Compound  Symmetry  System  Functional  Remark  Result
4H-SiC  P6$_3$mc, No. 186  S$_{\mathrm{C}}$, lattice site of multiplicity 2 and Wyckoff letter b, bonded to 4 Si, bond lengths averaging 1.88 Å  r²SCAN  this charge state isn't settled  Bader charge of the S atom (defect charge +2) -1.66 e; Bader charge of the S atom (defect charge 0) -1.61 e
As2Se3  C2/m  S on Se's site, on the 4i site with 3 As neighbours at a mean 2.64 Å  r2SCAN+rVV10  -  Bader charge of the S atom (defect charge 0) -0.63 e; Bader charge of the S atom (defect charge -2) -0.70 e